Computed values

r2SCAN meta-GGA predicts that diffusion of Co through the fcc Ir lattice (remark: this method missed its lab check) has an Arrhenius activation energy for diffusion, including any point-defect formation term of 4.07 eV.

DFT (PBEsol) predicts that Sb transport along the (11-22)/[1-100] symmetric tilt grain boundary in hexagonal close-packed Ru (remark: the same calculation in r2SCAN missed its lab check) has a total activation energy for diffusion along [1-100] of 4.17 eV, a total activation energy for diffusion along [11-2-3] of 3.76 eV, an activation energy in the easiest direction minus the bulk value of -1.25 eV and an activation energy in the easiest direction minus the bulk value, plus the segregation energy of -1.81 eV.